DFT results

Y2IrPd3Ge4 (P-4m2) by r2SCAN meta-GGA => Vzz at the Ir nucleus -9.97 ×10²¹ V/m², iridium electric field gradient (EFG) asymmetry parameter 0.00, absolute value of the nuclear quadrupole coupling constant of iridium 197 MHz, highest nuclear quadrupole resonance frequency of iridium 98.3 MHz
La4Ru2Pt (Cc) by r2SCAN meta-GGA => Vzz at the Pt nucleus -16.2 ×10²¹ V/m², platinum electric field gradient (EFG) asymmetry parameter 0.61
Y6Ir2O (P21/c) by r2SCAN meta-GGA => Vzz at the Ir nucleus 24.0 ×10²¹ V/m², iridium electric field gradient (EFG) asymmetry parameter 0.27, absolute value of the nuclear quadrupole coupling constant of iridium 474 MHz, highest nuclear quadrupole resonance frequency of iridium 240 MHz
ScHfIrAu (P4mm) by r2SCAN meta-GGA => Vzz at the Hf nucleus 2.81 ×10²¹ V/m²
La2Au (I4/mcm) by r2SCAN meta-GGA => Vzz at the La nucleus 12.4 ×10²¹ V/m², lanthanum electric field gradient (EFG) asymmetry parameter 0.21, absolute value of the nuclear quadrupole coupling constant of lanthanum 62.0 MHz, highest nuclear quadrupole resonance frequency of lanthanum 13.2 MHz, Vzz at the Au nucleus 7.45 ×10²¹ V/m², gold electric field gradient (EFG) asymmetry parameter 0.00
Ti5AuGa4 (P4/mmm) by r2SCAN meta-GGA => Vzz at the Au nucleus -18.1 ×10²¹ V/m², gold electric field gradient (EFG) asymmetry parameter 0.04, absolute value of the nuclear quadrupole coupling constant of gold 240 MHz, highest nuclear quadrupole resonance frequency of gold 120 MHz
RhIrIn4 (P4/mmm) by r2SCAN meta-GGA => Vzz at the Rh nucleus -0.87 ×10²¹ V/m², Vzz at the Ir nucleus -0.64 ×10²¹ V/m², iridium electric field gradient (EFG) asymmetry parameter 0.00, absolute value of the nuclear quadrupole coupling constant of iridium 12.5 MHz, highest nuclear quadrupole resonance frequency of iridium 6.26 MHz
Cs3NaIrO4 (C2/c) by r2SCAN meta-GGA => Vzz at the Ir nucleus 53.7 ×10²¹ V/m², iridium electric field gradient (EFG) asymmetry parameter 0.03
Ti2Co2IrPtZn2 (P-4m2) by r2SCAN meta-GGA => Vzz at the Ir nucleus -1.63 ×10²¹ V/m², iridium electric field gradient (EFG) asymmetry parameter 0.01
LaSc (Cmcm) by r2SCAN meta-GGA => Vzz at the La nucleus 11.7 ×10²¹ V/m², lanthanum electric field gradient (EFG) asymmetry parameter 0.60, absolute value of the nuclear quadrupole coupling constant of lanthanum 58.4 MHz, highest nuclear quadrupole resonance frequency of lanthanum 12.1 MHz, Vzz at the Sc nucleus 0.74 ×10²¹ V/m², scandium electric field gradient (EFG) asymmetry parameter 0.78
Na2OsF6 (P-31m) by r2SCAN meta-GGA => Vzz at the Os nucleus -46.0 ×10²¹ V/m², osmium electric field gradient (EFG) asymmetry parameter 0.00
SrMg2Au2Ga2 (R-3m) by r2SCAN meta-GGA => Vzz at the Au nucleus 17.1 ×10²¹ V/m², gold electric field gradient (EFG) asymmetry parameter 0.00, absolute value of the nuclear quadrupole coupling constant of gold 226 MHz, highest nuclear quadrupole resonance frequency of gold 113 MHz